Compound  Case  Theory  Remark  Result
wurtzite GaN co-doped with Li (8.33% of cation sites) and Nb (8.33% of cation sites)  no applied stress, one SQS realization with cell contents Ga40Li4Nb4N48  HSE06  not checked against measurements  clamped static relative permittivity perpendicular to the c axis 10.81; ε∥(0) for E ∥ c at fixed strain 15.75
amorphous multicomponent oxide with In, Ga and Zn cations in a mole ratio of 1:1:4  O atom (bonded to 1 In, 1 Ga and 1 Zn; to 2 In, 1 Ga and 1 Zn without the defect; 3.82 Å from the defect) at interstitial H (charge -1; as H on metal; nearest metals Zn at 1.7 Å, In at 1.8 Å, Zn at 2.6 Å, Ga at 3.2 Å and Zn at 3.2 Å)  HSE06 on r2SCAN geometries  such values missed their lab check; a learned potential made the glass; usually not the lowest form at this charge  ¹⁷O C_Q 4.53 MHz
clean Si(001)-2×1, strained by +1.5% in its plane  reaction SiH2Cl2(g) → SiH2Cl* + Cl* (dissociative adsorption; the two halves go to the two atoms of one dimer) at whichever two nearby dimer atoms give the lowest path (bare Si and bare Si), 2.44 nm² cell  r2SCAN+rVV10  not checked against measurements  E_ads of the unreacted molecule (negative = bound) -0.42 eV; reaction energy relative to the separated reactants -2.40 eV
amorphous indium zinc oxide (In:Zn = 2:1 in atomic ratio) with interstitial hydrogen  independent structural model 2 with 168 atoms  HSE06  a learned potential made the glass; the activation energy is too high, to judge by measurements  percolation threshold energy for long-range hopping above the most stable site, charge state +1 1.36 eV
amorphous multicomponent oxide with In, Ga and Zn cations in a mole ratio of 5:1:6  In atom (neighbours O at 2.07, 2.09, 2.11, 2.12 and 2.19 Å; nearest metal Zn at 3.06 Å), non-defective cell, melt-quench realization 3  HSE06 ΔSCF on r2SCAN geometries  not checked against measurements; a learned potential made the glass  In 3d binding energy relative to the average for indium in the defect-free film -0.38 eV
bare Al(111)  Mo atom (in Cl3Mo; bonded to 3 Cl, and to 7 Al of the surface) of the adsorbed product of the step MoCl4* → MoCl3* + Cl* (earlier: MoCl5 dissociates at its bond to Cl), coverage 0.91 per nm²  RPBE ΔSCF on r2SCAN+rVV10 geometries  its lab check passed, but had no case like this; its calibration, in a metal, may not carry over; the product may have lower forms; less sure for a transition metal in a compound  EB(Mo 3d5/2) (EF = 0, calibrated to one experimental line) 227.33 eV
bare CoSi2(111), ending in a Si-Co-Si trilayer  surface Co atom (bonded to 7 Si, and to Si of the adsorbate; 0.5 Å below the adsorbate-free surface's top heavy atom) beside reacted SiH3(NEt2) (split into C4H12NSi (on Co and Si) and H (on Co and Si)), coverage 0.91 per nm²  r2SCAN on r2SCAN+rVV10 geometries  other products may be lower  net Bader charge of the cobalt atom in the ground state -1.19 e; Bader atomic charge q(Co) in the core-hole final state, hole charge counted -0.88 e
bare monoclinic HfO2(-111)  one impact of a neutral 35 eV Ar atom, incident along the normal, aimed at a point 0.1 Å from the highest atom, which is O, on a line that passes 0.10 Å from O at the top and 1.82 Å from Hf 0.9 Å below the top, slab at 0 K  r2SCAN+rVV10 on r2SCAN geometries  not checked against measurements; one trajectory, not a mean  net energy change of the relaxed slab plus any departed species at rest, relative to the pristine slab and the free projectile 1.45 eV